DFT results

| Compound | Symmetry | Case | Theory | Result | experimental value |
|---|---|---|---|---|---|
| AgAlCdTe₃ | #8 | +1.6% isotropic strain within the (001) plane | evGW@r2SCAN | calculated Eg^dir 1.585 eV | - |
| NaLiZnTe2 | P3m1 | -1.5% biaxial strain in the (0001) plane | mTASK | calculated Eg^dir 2.474 eV | - |
| Y2S3 | P-3m1 | - | HSE06 | calculated Eg^dir 3.042 eV; Voigt–Reuss–Hill shear modulus 15.87 GPa; Young's modulus (Voigt–Reuss–Hill average) 44.35 GPa; c11 102.3 GPa; c12 66.92 GPa; c13 57.98 GPa | Y2S3 (monoclinic, P21/m): band gap 2.58 eV |
| Al₃AsN₂ | #155 | - | r2SCAN+rVV10 | calculated Eg^dir 2.177 eV | - |